oxygen vacancy near the HfO<sub>2</sub>/Si(001) interface, Si(001)/a-HfO<sub>2</sub>, lower interface (#2), 5.2 Å into the HfO<sub>2</sub>, bonded to 3 Hf by r²SCAN (remark: one site in one model; one charge is only metastable; the glass itself may hold the carrier; the same calculation in HSE06 missed its lab check) → ε(+1/0) − E<sub>VBM</sub>, Si 0.94 eV
N<sub>2</sub>H<sub>4</sub> + Cl → NH<sub>2</sub>NH + HCl reaction with all species adsorbed on N/Ti-terminated TiN(100) by optB88-vdW//rev-vdW-DF2 (remark: the same calculation in rev-vdW-DF2 missed its lab check; freeing the products takes more than this barrier; only an estimate, as no saddle converged; a reactant or product has no intact minimum) → E<sub>TS</sub> − E<sub>IS</sub>, with the reactants adsorbed separately as the initial state 1.56 eV
gaseous GeMe(NH2)3⁺, doublet, cation of: triamino(methyl)germane by ωB97X-D3(BJ) → zero-point vibrational energy (ZPVE) 3.079 eV
the gas-phase reaction [In(OMe)3]2 → 2 In(OMe)3 by ωB97M-V//PBE0-D3(BJ) (remark: not checked against measurements) → ΔH<sub>diss</sub>(298 K) 230.1 kJ/mol, free energy change ΔG for the reaction at 298 K, 1 bar 173 kJ/mol, free energy change ΔG for the reaction at 500 K, 1 bar 133 kJ/mol, free energy change ΔG for the reaction at 700 K, 1 bar 96 kJ/mol
dissociative electron ionisation of an isolated CHFI<sub>2</sub> molecule giving neutral CHI<sub>2</sub>, F⁺ and 2 outgoing electrons by PBE0-D3(BJ)//ωB97X-D3(BJ) → 0 K thermochemical limit for the reaction 21.75 eV
Σ43 (335)[1-10] symmetric tilt grain boundary in CsCl-type NiAl by PBEsol + Landauer transport (remark: the same calculation in r2SCAN missed its lab check on pure metals' clean boundaries; a lower structure may exist; may depend on the cell's size) → resistance-area product 0.484 fΩ m², mean electron reflectivity 34.0 %, specific Landauer conductance (per unit area) 0.7016 ×10¹⁵ S/m²
InGaZnO<sub>4</sub> in the amorphous state, O atom (bonded to 2 In and 1 Ga; 2.93 Å from the defect) at an O vacancy (charge 0; the missing O was bonded to 3 In and 1 Zn; nearest metals In at 1.3 Å, In at 2.1 Å, Zn at 2.2 Å, In at 2.9 Å and Ga at 3.0 Å) by LAK on r2SCAN geometries (remark: such values missed their lab check; a learned potential made the glass) → ¹⁷O quadrupolar coupling constant C_Q 4.94 MHz
Sb in place of one Si atom in the top plane of the Ru/Si-terminated CsCl-type RuSi(110) surface, Sb relaxes off the site by r2SCAN+rVV10 on rescaled rev-vdW-DF2 geometries (remark: the same calculation in rev-vdW-DF2 missed its lab check on pure metals) → substitution energy of Sb for Si (Sb referenced to gas-phase SbH<sub>3</sub> minus 3/2 H<sub>2</sub>, Si to solid Si) -1.75 eV, energy of segregation from the corresponding site 4.2 Å deep to this site (negative if favorable) -3.13 eV
interstitial O in amorphous In-Ga-Zn oxide (In:Ga:Zn = 3:1:2), at a site where it rests at charge 0 as a peroxide ion, with O bonded to Zn at 2.02 Å, and O bonded to Zn at 1.93 Å, Ga at 1.98 Å, In at 2.39 Å, Fermi level at the conduction band minimum, against ½O2 by HSE06 (relaxed in HSE06) (remark: a learned potential made the glass; not checked against measurements, and a related check on crystals missed; one site in one model) → energy required to form the defect in charge state 0 1.39 eV, energy required to form the defect in charge state -1 0.67 eV, energy required to form the defect in charge state -2 -0.31 eV
hydroxylated anatase TiO<sub>2</sub>(001), with 4.7 terminal OH per nm², after replacing 4.7 OH per nm² by F, reaction OH(surface) + HF(g) → F(surface) + H2O(g), 1.28 nm^2 surface supercell by rev-vdW-DF2//r2SCAN+rVV10 (remark: not checked against measurements) → integral reaction energy at this coverage, averaged from zero coverage -0.32 eV, avg. reaction energy, initial coverage 3.1 nm⁻², final coverage as stated -0.22 eV
dissociation of adsorbed CH<sub>3</sub>C into adsorbed CH<sub>3</sub> and adsorbed C on the Si-terminated (112) surface of tetragonal WSi<sub>2</sub> by RPBE//rev-vdW-DF2 → intrinsic activation energy of the surface step, from the adsorbed reactant 2.28 eV
H interstitial in amorphous In-Sn-Zn-O (In:Sn:Zn = 3:1:2), charge -1, hydroxyl configuration, O coordinated to Sn at 2.13 Å and In at 2.17 Å, second-nearest O to H at 1.71 Å by r²SCAN (remark: a learned potential made the glass; this method's wavenumbers just missed their lab check) → harmonic O–H stretch wavenumber 3120 cm⁻¹, bond length d(O-H) 0.995 angstrom, net atomic charge of H from Bader analysis 0.62 e
gas-phase reaction Al(acac)Cl2 → Al(CH3C(O)CHC(CH2)O)Cl2 + H, acac: acetylacetonate by a collision-limit estimate on ωB97M(2)//PBE0-D3(BJ) with Lindemann falloff (remark: not checked against measurements) → log₁₀ k<sub>ub</sub> (s⁻¹), upper bound at T = 300 °C and p(N<sub>2</sub>) = 100 Pa -19.3
gas-phase dissociative electron attachment e⁻ + SiH3(dmae) → SiH3 + dmae⁻, dmae: 2-dimethylaminoethoxo by ωB97M-V//ωB97X-D3(BJ) (remark: not checked against measurements) → 0 K thermochemical limit for the reaction 3.02 eV
iridium (Fm-3m), isolated [111] nanowire with a diameter of 1.22 nm, made, 55 atoms in one repeat length by PBEsol on rescaled r2SCAN geometries (remark: not checked against measurements) → excess energy with respect to bulk at 0 K 0.999 eV per atom, excess energy normalized by the nominal surface area at 0 K 3.46 J/m2
Si substituting for Hf at the 180° domain wall on (010) in ferroelectric orthorhombic (Pca2_1) Hf<sub>0.5</sub>Zr<sub>0.5</sub>O<sub>2</sub>, with the tetragonal pattern kept and the polar layers in register, cations ordered in planes that alternate along c, at +1% biaxial strain across the polar axis, charge 0, defect at (0, 0, 0) of the non-polar parent's cell, one defect per 53 Å² of wall by r2SCAN+rVV10 → shortest bond length of Si at its most favourable position at the domain wall 1.67 angstrom, Bader partial charge of the silicon atom at its most favorable site at the domain wall 3.30 e, distance from Si to its nearest bonded neighbour in the preferred domain 1.67 angstrom, net atomic charge of Si from Bader analysis, preferred domain 3.30 e
the gas-phase dissociation SiFCl⁺ → SiF⁺ + Cl by ωB97M-V//ωB97X-D3(BJ) (remark: not checked against measurements) → fragmentation energy at 0 K 1.78 eV
wurtzite GaN with Mg on 8.33% of the cation sites and Zr on 8.33% of the cation sites, (0001) film at -2% biaxial strain, one quasi-random Ga40Mg4Zr4N48 cell by r2SCAN+rVV10 (remark: not checked against measurements) → longitudinal acoustic velocity along c (open circuit) 7.90 km/s
gaseous RhH3, name: rhodium trihydride by r2SCAN-D4//ωB97X-D3(BJ) (remark: not checked against measurements) → ionization energy without geometry relaxation 9.39 eV, adiabatic IP (cation undergoes rearrangement) 8.72 eV, vertical first electron affinity 0.20 eV, adiabatic electron affinity E<sub>ea</sub> 0.45 eV, vertical detachment energy (VDE) of the anion 2.71 eV
polar orthorhombic Hf<sub>0.5</sub>Zr<sub>0.5</sub>O<sub>2</sub> with Ti substituting for 6.25% of the cations, -2% biaxially strained (111) film, disorder represented by a single Hf<sub>15</sub>Zr<sub>15</sub>Ti<sub>2</sub>O<sub>64</sub> SQS, concerted polarization flip via Pbcm as the oxygens pass between cations from one side of their plane to the other by HSE06 on r2SCAN+rVV10 geometries → calculated bandgap (at the transition state) 4.80 eV
bare Mo(110) surface, ordered monolayer of the phosphonic acid C8H19O3P (R-PO(OH)2 → RPO3* + H2, R = octyl), 4.09 × 10¹⁴ molecules/cm², 2 per cell by r2SCAN+rVV10 on rev-vdW-DF2 geometries (remark: this kind of calculation missed its lab check; such changes were mostly too negative) → coating-induced work function change -1.33 eV
adatom of O on free-standing monolayer WSe2 (2H) under 2% biaxial compression by r2SCAN+rVV10 (remark: the same atoms are lower as another defect; not checked against measurements) → neutral defect formation energy referenced to O<sub>2</sub> gas 0.48 eV
In<sub>2</sub>O<sub>3</sub> in the amorphous state, O atom (bonded to 4 In; 3.39 Å from the defect) at interstitial H (charge +1; as a hydroxyl; nearest metals In at 2.5 Å, In at 2.5 Å, In at 2.6 Å, In at 2.7 Å and In at 2.8 Å) by r²SCAN (remark: such values missed their lab check; a learned potential made the glass) → ¹⁷O quadrupolar coupling constant C_Q -2.05 MHz, electric field gradient asymmetry parameter 0.72
amorphous SiO<sub>2</sub> surface with an OH density of 4.1 nm⁻², tricarbonyl(trimethylenemethane)ruthenium adsorbed on a full inhibitor layer of (tert-butyl)(dimethylamino)dimethylsilane (bound by SiMe2(tBu)(NMe2) + H* → SiC6H15* + C2H7N; 2.1 per nm²), 1.45 nm² periodic slab, gas held at 10 Pa by transition-state theory on HSE06-D3(BJ)//r2SCAN+rVV10 (remark: not checked against measurements; one patch of a glass that a learned potential made; the slab has a lower form; with estimated vibrations) → log10(θ) at adsorption-desorption equilibrium for the intact molecule, 250 °C, reactions ignored -7.9